DFT results

Calculations on Cu4ICl3 (space group P-43m) (-3% biaxial strain in the (111) plane) with GFN1-xTB (tight binding) yield a CBM effective mass of 0.33 mₑ.
With r2SCAN+rVV10, we obtain for orthorhombic Al4B4N7As (space group #25) (remark: doubtful) a CBM effective mass of 1.57 mₑ.
As measured, CuAlS2 (I-42d) has an electron mass of 0.12 m_e (single crystal, exciton reflectivity analysis). With GGA-PBE, we obtain for chalcopyrite CuAlS2 (space group #122) a CBM effective mass of 0.21 mₑ.
Calculations on hexagonal PF5 (space group #194) with r2SCAN+D3(BJ) (remark: doubtful) yield a CBM effective mass of 0.69 mₑ.
With GGA-PBE, we obtain for orthorhombic Ge3Si3N8 (space group #44) ((001) biaxial strain, ε = -1%) a CBM effective mass of 0.37 mₑ.
With r²SCAN, we obtain for monoclinic GeSi2O6 (space group #5) a CBM effective mass of 0.52 mₑ.
With GLLB-SC, we obtain for a two-dimensional (2D) nanosheet of Ge2SeTe (+1.5% in-plane biaxial strain) a CBM effective mass of 0.22 mₑ.
With GGA-PBE, we obtain for monoclinic KCu7O4 (space group #12) a CBM effective mass of 1.12 mₑ.
With GGA-PBE, we obtain for cubic LaScAl2O6 (space group #225) a CBM effective mass of 0.75 mₑ.
With r²SCAN, we obtain for trigonal Ga5Al3S8 (space group #156) (cell parameters taken from Ga5Al3Se8) (remark: doubtful) a CBM effective mass of 0.28 mₑ.
Calculations on orthorhombic CsY2CuS4 (space group #63) with GGA-PBE yield a CBM effective mass of 0.68 mₑ.
Calculations on rhombohedral CdHgZn3S5 (space group #160) (biaxially strained by +1.6% in the (0001) plane, cell otherwise fixed) with GGA-PBEsol yield a CBM effective mass of 0.11 mₑ.